Calculated properties

Compound & Symmetry & Case & Theory & Remark & Result \\
\hline
α-Al$_{2}$O$_{3}$ & - & tantalum interstitial defect, charge +2, spin 1/2, about Ci symmetry, nucleus: O with 4 Al at 1.90 to 2.22 Å and 1 Ta at 2.08 Å, 2.08 Å from the atom with the most spin, mean of 2 alike & HSE06 & this charge is never the stable one & ¹⁷O A-tensor eigenvalue of smallest magnitude 4.53 MHz; ¹⁷O principal hyperfine coupling constant (middle by magnitude) 5.22 MHz; largest-magnitude principal value of the ¹⁷O hyperfine tensor -10.2 MHz; core-polarization contribution to the ¹⁷O isotropic hyperfine coupling constant 2.59 MHz \\
intermediate in the aqueous cleavage of the Si-O bond of Si(OH)3-OB(OH)2 (a cluster model of borosilicate glass) by OH⁻ with N(CH3)4⁺ & - & 3 further explicit waters, etchant at 1 mol/L, its parts already together, associative path; at this point: adduct & B3LYP-D4/C-PCM & - & distance between the central Si and the leaving O 1.783 Å \\
amorphous mixed oxide of indium, gallium and zinc in the atomic proportions 2:3:1 & - & Ga atom (bonded to 5 O; 3.92 Å from the defect) at an O vacancy (charge 0; the missing O was bonded to 1 In and 2 Ga; nearest metals Ga at 1.5 Å, In at 1.9 Å, Ga at 2.4 Å, Ga at 3.3 Å and Ga at 3.7 Å) & r2SCAN & not checked against measurements; a learned potential made the glass; with the core hole its sign may differ & initial-state Ga 1s core-level binding energy shift relative to the Ga average in the defect-free film -0.34 eV; initial-state ΔBE(Ga 1s) vs. the same atom without the defect 0.06 eV \\
HfO$_{2}$:Y (Pca2₁, 6.25% cation-site substitution, 1.56% of O sites vacant for charge balance) & - & (111) film at +2% biaxial strain, one quasi-random Hf30Y2O63 cell, uniform polarization reversal with oxygen crossing the cation planes, through Pbcm & r2SCAN & not checked against measurements & activation barrier for ferroelectric switching 186.4 meV per formula unit; energy of the polarization-reversed state with respect to the starting state, for a fixed dopant arrangement -2.2 meV per formula unit; c-axis spontaneous polarization, half the polarization change on switching 72.1 μC/cm2 \\
o-HfO$_{2}$ & Pca2$_{1}$ & yttrium–zirconium complex (Y$_\text{Hf}$–Zr$_\text{Hf}$), charge +1, spin 1, about C1 symmetry, nucleus: Y with 7 O at 2.14 to 2.42 Å, part of the defect, 4.63 Å from the atom with the most spin & DD-PBE0 on HSE06 geometries & the electron may be partly the host's own & atomic spin population (Voronoi partitioning) 0.003 electrons \\
diffusion of the pair of substitutional S and a vacancy on Al sites along the coincidence interface of Al3Sc(111) with two sheets of graphene & - & matched at 3:16 surface cells, rotated by 30°, graphene strained by 1.8% and 1.8% & r2SCAN+rVV10 & the same calculation in r2SCAN missed its lab check; an idealized interface & energy of the defect at the boundary minus that of the same defect in bulk Al$_{3}$Sc -2.19 eV \\
Ge & Fd$\bar{3}$m & substitutional In on the Ge site at a perfect screw dislocation, Burgers vector 1/2⟨110⟩, line along ⟨110⟩, core structure: glide set, reconstructed with a double period, one defect per 16.1 Å of line & r2SCAN & - & shortest interatomic distance from In in the bulk crystal (charge state -1) 2.56 Å; Lowdin charge of In, bulk defect in charge state -1 0.05 e \\
elementary step SiCl$_{4}$* → SiCl$_{3}$* + Cl* on the Co/Si-terminated CoSi(100) surface precovered by 2.6 acac nm⁻² & - & 1.56 nm² cell, acac: acetylacetonate & RPBE//rev-vdW-DF2 & - & transition-state energy referenced to the vapor-phase reactant 2.26 eV \\
clean (001) face of ZrO$_{2}$ in the monoclinic phase & - & etch step *ZrF3 + HF(g) → *ZrF3-F + H (on 1 F) (HF splitting its H-F bond; once the site has reacted with 3 HF), 1.07 nm² cell & r2SCAN+rVV10 & not checked against measurements; other bonds change too; the product isn't quite the equation's; the surface is metastable, as it has a lower form & energy change on forming the product from the separated reactants -0.46 eV \\
anatase TiO2 & I41/amd & Bi on Ti's site, net spin 0 μB at charge +1 and 1 μB at charge 0 & DD-r2SCAN & one charge is never the lowest (negative U); the host also self-traps holes; such values missed their lab check & emission linewidth at 0 K for hole capture by the 0 charge state 0.61 eV \\
Cl + RhH(CO)$_{4}$ → HCl + Rh(CO)$_{4}$ (abstraction, gas phase) & - & - & r2SCAN-D4//ωB97X-D3(BJ) & the same calculation in ωB97M-V missed its lab check on transition metals' reaction enthalpies & ΔH of reaction at 298 K -149.5 kJ mol⁻¹ \\
bare Mo(110) surface & - & band of the umbrella of CH3 bonded to Mo and Si (mixed with the antisymmetric deformation of CH3 bonded to Mo and Si; 2 modes per cell) at the reacting site before the step F* + SiMe3* → SiMe3F (earlier: SiMe3F dissociates at its bond to F), 1.1 nm² cell & r2SCAN+rVV10 & not checked against measurements & integrated IR absorption intensity per cell, polarised along the surface normal 2.5 km/mol \\
indium zinc oxide (amorphous, 2 In per 1 Zn) & - & Zn atom (bonded to 5 O; to 4 O without the defect; 2.69 Å from the defect) at interstitial H (charge -1; as a hydroxyl; nearest metals Zn at 2.4 Å, Zn at 2.7 Å, Zn at 2.7 Å, In at 2.8 Å and In at 2.9 Å) & r2SCAN & not checked against measurements; a learned potential made the glass; it may ionize in a larger cell; metals trap two of the electrons, and in HSE06 such forms are almost never as stable as charge +1; includes a lasting rearrangement of the glass; without the cell's charged background, about 0.2 eV higher per unit of positive charge; with the core hole its sign may differ & initial-state Zn 1s core-level binding energy shift relative to the Zn average in the defect-free film -0.54 eV; initial-state ΔBE(Zn 1s) vs. the same atom without the defect -0.40 eV \\
a Ge dangling bond (backed by three Si) near the interface of SiO2 on relaxed Si0.75Ge0.25(001) & - & 0.5 Å into the Si0.75Ge0.25 from interface 2, total charge 0, reaction: Ge• + H2O → Ge-OH + H & LC-ωPBE & one path at one site in one model; the released atom ends up bonded, not free; an end point may not be fully relaxed; the path dips below its start; the reactants have a lower arrangement; not checked against measurements & energy barrier from the initial state to the transition state 1.01 eV; reaction energy, ΔE 0.10 eV \\
(110) surface of niobium carrying 7.3 F per nm² on the terrace & - & etch step *NbOF + *F → NbOF2(g) (the Nb is an adatom, and takes F from the terrace), 1.23 nm² cell & rev-vdW-DF2//r2SCAN+rVV10 & not checked against measurements; a higher saddle may lie on the way; a structure isn't fully relaxed; its electronic state is in doubt & activation energy barrier 0.47 eV; barrier for the reverse step, starting from the adsorbed products 0.23 eV \\
TiSi & Pnma & diffusion of interstitial molybdenum, axes b < c < a & RPBE on r2SCAN geometries & not checked against measurements & diffusion barrier along [010] 0.80 eV; activation energy for migration in three dimensions 1.15 eV; solution energy at the highest saddle point, relative to bulk Mo 5.82 eV; relative energy of the true interstitial configuration, referenced to the most stable configuration with the atom on a host site 0.14 eV; interstitial migration energy E$_{m}$ along a path that never takes a substitutional site 0.66 eV \\
CH$_{2}$CHCCH$_{2}$ on O-precovered Rh(211) (5.6 O/nm²) & - & 1.07 nm² cell & optB88-vdW//rev-vdW-DF2 & the same calculation in rev-vdW-DF2 missed its lab check on clean surfaces; the layer rearranges into a higher form than its reference, and a lower one may exist; the search may have missed a lower arrangement of the layer & formation energy referenced to gas-phase CH$_{4}$ and H$_{2}$ 3.60 eV; adsorption energy relative to that on the clean surface (positive = destabilized) 0.60 eV \\
2H polytype of WSe$_{2}$ (P63/mmc) with vanadium replacing 12.5% of the tungsten (2.0×10²¹ dopant atoms per cm³) & - & bulk layered crystal, periodic array of neutral dopants, at the undoped r2SCAN+rVV10 lattice, no spin-orbit coupling & LAK on r2SCAN+rVV10 geometries & not checked against measurements; the sampled k-points may miss some valleys & E$_{V}$ − E$_{F}$ (undoped host with the same number of holes in jellium) 0.478 eV \\
reaction Ru(C6H6)(tmm)* → Ru(tmm)* + C6H6* on Ru(0001) precovered with 7.5 NH per nm² & - & 1.59 nm² cell, tmm: trimethylenemethane & harmonic transition-state theory on r2SCAN+rVV10//rev-vdW-DF2 & the same calculation in rev-vdW-DF2 missed its lab check on clean surfaces' barriers; the layer has a lower arrangement that the search missed; the path may rise further; only an estimate, as no saddle converged; may be too fast, as any rise to the separated fragments isn't counted & 200 °C forward rate constant, log10(k/s⁻¹) 1.6; 300 °C forward rate constant, log10(k/s⁻¹) 3.5; 400 °C forward rate constant, log10(k/s⁻¹) 4.9 \\
4H-SiC & P63mc & Mg on Si's site next to Ti on Si's site, 4H polytype, charge 0, spin 1, on the quasi-cubic site of Si and the quasi-cubic site of Si, about C1 symmetry & r2SCAN on HSE06 geometries & such values missed their lab check; the ground state is unsure; not corrected for spin contamination & electron spin dipole-dipole part of the fine-structure parameter D 1371 MHz; absolute value of the rhombic ZFS parameter E (spin-spin part) 351 MHz \\
MoC & P$\bar{6}$m2 & osmium diffusing by the vacancy mechanism, on C's site, paired with a vacancy of C & PBEsol on r2SCAN geometries & not checked against measurements; activation energies built on it missed their lab check & migration barrier within the (001) plane 3.11 eV; E$_{m}$ (3D), upper bound 4.59 eV; energy of the highest solute–vacancy exchange transition state above the lowest-energy solute–vacancy pair 3.11 eV \\
second transition structure in the aqueous cleavage of the Si-Ge bond of Si(GeH$_{3}$)$_{2}$(OH)-GeH$_{3}$ (a cluster model of SiGe) by OH⁻ in the presence of N(CH$_{3}$)$_{4}$⁺ & - & 3 further explicit waters, etchant at 1 mol/L, its parts already together, associative path; at this point: Si-Ge breaks & B3LYP-D4/C-PCM & the vibrations don't confirm a saddle & distance between the central Si and the leaving Ge 2.976 Å; imag. freq. (abs. value) 18 cm^-1 \\
H-covered diamond(110) & - & reaction NH2(g) + H* → NH3(g) (abstraction by a radical) at a surface C atom, 1.07 nm² cell & transition-state theory on rev-vdW-DF2//r2SCAN+rVV10 & r2SCAN+rVV10 missed its lab check on barriers & log10 r (r in s⁻¹ per free site), from the gas phase at 1 Torr and 700 °C 4.8; log10 r (r in s⁻¹ per free site), from the gas phase at 1 Torr and 900 °C 4.7; log10 r (r in s⁻¹ per free site), from the gas phase at 1 Torr and 1100 °C 4.7 \\
GaN & - & calcium–vacancy complex (Ca$_\text{Ga}$–V$_\text{N}$), charge +1, spin 1/2, about Cs symmetry, nucleus: Ga with 3 N at 1.88 to 1.90 Å, with the most spin, mean of 2 alike & HSE06 & - & ⁶⁹Ga nuclear quadrupole coupling eQV_zz/h 78.1 MHz; EFG asymmetry (V$_{xx}$ − V$_{yy}$)/V$_{zz}$ 0.12; atomic spin population (Voronoi partitioning) 0.187 electrons; s-orbital spin population in the atom's PAW sphere 0.007 electrons; N$_{p}$↑ − N$_{p}$↓ in the atom's PAW sphere 0.050 electrons; d-orbital spin population in the atom's PAW sphere 0.010 electrons \\